Calculated properties

- Al1 As1 Ga2 Sb2 (No. 20): PBEsol (remark: without LO-TO splitting) top zone-centre optical mode 343 cm^-1
- Fe1 La2 Rh4 Sb3 (No. 115): AM05 density of states within about 0.2 eV of the Fermi energy 0.734 states/eV per atom, spin polarisation near the Fermi level -17.84 %, max. atomic spin moment ms 2.886 μ_B
- N1 Ni6 Zn2 (No. 123): SevenNet-0 (machine-learned potential) elastic tensor component C44 62.85 GPa, Poisson's ratio from the Hill-averaged bulk and shear moduli 0.365, aggregate compressional wave velocity VP 5.648 km s⁻¹, transverse wave speed cT in a polycrystalline solid 2.602 km s⁻¹, Debye temperature from elastic wave velocities 392.3 K
- KLuTe2 (P63/mmc): r2SCAN+SOC electron band mass 0.47 m₀